First-principles data

rev-vdW-DF2 run on bare rutile TiO2(110), ordered monolayer of the phosphonic acid C7H9O3P (R-PO(OH)2 → RPO3H* + H*, R = benzyl, H* on a surface anion), areal density 2.61 nm⁻², 1-molecule supercell (remark: this kind of calculation missed its lab check; sensitive to the slab's thickness) finished: height of the monolayer's topmost atom above that of the uncoated surface, excluding hydrogen atoms = 5.6 angstrom
rev-vdW-DF2 run on pristine (0001) facet of Co, ordered monolayer of the carboxylic acid C8H8O2 (R-COOH → RCOO* + ½ H2, R = benzyl), areal density 3.81 nm⁻², 2-molecule supercell (remark: this kind of calculation missed its lab check) finished: height of the monolayer's topmost atom above that of the uncoated surface, excluding hydrogen atoms = 6.6 angstrom